Computed values

We ran SCAN on a (110) slab of KAg<sub>3</sub>Se<sub>2</sub> (C2/m) (8.5 Å thick layer) (remark: doubtful: it includes the strain energy of another functional's geometry) and found that its surface formation energy is 0.26 J m-2.